DFT results

With B2GP-PLYP-D3(BJ)//ωB97X-D3(BJ), we obtain for the gas-phase dissociative ionization e⁻ + Hf(OMe)2 → Hf(OMe)⁺ + OCH3 + 2 e⁻ (remark: not checked against measurements) a 0 K thermochemical limit for the reaction of 11.33 eV.
Calculations on dissociative electron ionisation of an isolated MoO2ClI molecule into MoO2Cl⁺, atomic iodine and 2 outgoing electrons with ωB97M-V//ωB97X-D3(BJ) (remark: not checked against measurements) yield a 0 K thermochemical limit for the reaction of 12.07 eV.